{"formula": "SrAuSbSe3(010) surface", "sg": "P2_1/m", "case": "6.0 Å film", "xc": "PBEsol", "calculated min. direct gap [eV]": 0.928}